Task: estimate the r²SCAN ΔSCF on r²SCAN+rVV10 geometries result for an F atom (bonded to C, and to Hf of the surface; F-C 1.48 Å, F-surface Hf 2.35 Å) of intact adsorbed hexafluorobutadiene on clean (001)-oriented monoclinic HfO2 surface (areal coverage of 0.95 per square nanometer) (remark: its lab check passed, but had no case like this; the surface is metastable, as it has a lower form; at best metastable, as a reacted form is lower; a bond of the surface opens).
Answer: F 1s core-level binding energy (CLBE, from the surface's pre-adsorption vacuum level, aligned to one measured peak) 692.45 eV